Computed values

| crystal | case | functional | remark | result |
|---|---|---|---|---|
| Sb-doped Si<sub>3</sub>Ge (P-4m2, 1.5×10²¹ cm⁻³, 12.5% of Ge sites substituted) | non-SOC calculation, ordered alloy host at its undoped r2SCAN lattice constants, periodic neutral impurity array | LAK on r²SCAN geometries | not checked against measurements | free-electron-to-donor ratio n/N<sub>D</sub> 1 |
| β-Ga<sub>2</sub>O<sub>3</sub>:Ta (C2/m, [Ta] = 6.3×10²⁰ cm⁻³, on 1.67% of Ga sites) | neutral dopant in a periodic supercell, site coordinated by 6 O, undoped r2SCAN lattice parameters, without SOC | TASK on r²SCAN geometries | not checked against measurements; one dopant per cell can't show mixed charge states | free-electron-to-donor ratio n/N<sub>D</sub> 1 |
| P63mc ZnO containing 1.2×10²¹ cm⁻³ of In_Zn substitutional defects (2.78% of Zn sites) | periodically repeated neutral dopants, lattice constants fixed at the undoped r2SCAN values, no SOC | LAK on r²SCAN geometries | not checked against measurements | free-electron-to-donor ratio n/N<sub>D</sub> 1 |
| InGaZnO4 (R3m) with Ge on 6.25% of the Ga sites (7.7×10²⁰ cm⁻³) | crystal with Ga and Zn in separate layers, periodic array of neutral dopants, at the undoped r2SCAN lattice, no spin-orbit coupling | r2SCAN | not checked against measurements | free-electron-to-donor ratio n/N<sub>D</sub> 1 |
| InGaZnO<sub>4</sub>:Zr (R3m) at a doping concentration of 7.7×10²⁰ cm⁻³ (6.25% of In replaced) | crystalline, Ga and Zn in distinct layers, ordered neutral dopants, lattice constants fixed at pristine r2SCAN values, SOC neglected | r2SCAN | not checked against measurements | free-electron-to-donor ratio n/N<sub>D</sub> 1 |
| hexagonal GaN (P63mc) in which Si substitutes for 2.08% of the Ga (dopant concentration 9.2×10²⁰ cm⁻³) | periodically repeated neutral dopants, lattice constants fixed at the undoped r2SCAN values, no SOC | TASK on r²SCAN geometries | not checked against measurements | free-electron-to-donor ratio n/N<sub>D</sub> 1 |
| Sb-doped Si<sub>3</sub>Ge (P-4m2, 1.5×10²¹ cm⁻³, 4.17% of Si sites substituted) | ordered alloy, periodic array of neutral dopants, site beside 2 Si and 2 Ge, at the undoped r2SCAN lattice, site symmetry mm2, no spin-orbit coupling | HSE06 on r²SCAN geometries | not checked against measurements; another form is close in energy, and other methods may prefer it | free-electron-to-donor ratio n/N<sub>D</sub> 1 |
| InAs (F-43m) with Sn on 6.25% of the In sites (1.1×10²¹ cm⁻³) | periodic array of neutral dopants, at the undoped r2SCAN+rVV10 lattice, no spin-orbit coupling | LAK on r²SCAN geometries | not checked against measurements | free-electron-to-donor ratio n/N<sub>D</sub> 1 |
| rhombohedral InGaZnO<sub>4</sub> (R3m) with Ce substituting for 11.1% of the Ga (1.4×10²¹ dopants per cm³) | crystalline, Ga and Zn in distinct layers, ordered neutral dopants, lattice constants fixed at pristine r2SCAN values, SOC neglected | r2SCAN | not checked against measurements; one dopant per cell can't show mixed charge states; dopant states pin the Fermi level, so the carrier count is an estimate | free-electron-to-donor ratio n/N<sub>D</sub> 0.26 |
| rhombohedral InGaZnO<sub>4</sub> (R3m) with W substituting for 11.1% of the Zn (1.4×10²¹ dopants per cm³) | crystal with separate Ga and Zn layers, neutral dopants in a periodic supercell, undoped r2SCAN lattice parameters, C<sub>s</sub> site symmetry, without SOC | HSE06 on r²SCAN geometries | not checked against measurements; one dopant per cell can't show mixed charge states | free-electron-to-donor ratio n/N<sub>D</sub> 2 |
| In<sub>2</sub>O<sub>3</sub> (cubic, Ia-3) with 6.25% Ti occupancy of the In sublattice (1.9×10²¹ cm⁻³) | ordered neutral dopants, site CN = 6 (O neighbors), undoped-host lattice (r2SCAN), site sym. 2, w/o SOC | r2SCAN | not checked against measurements; another form is close in energy, and other methods may prefer it; one dopant per cell can't show mixed charge states | free-electron-to-donor ratio n/N<sub>D</sub> 1 |
| rhombohedral InGaZnO<sub>4</sub> (R3m) with H substituting for 6.25% of the O (3.1×10²¹ dopants per cm³) | crystal with Ga and Zn in separate layers, periodic array of neutral dopants, site beside 1 Ga and 3 Zn, at the undoped r2SCAN lattice, no spin-orbit coupling | HSE06 on r²SCAN geometries | not checked against measurements | free-electron-to-donor ratio n/N<sub>D</sub> 1; computed undoped band-gap energy E<sub>g0</sub> 2.996 eV |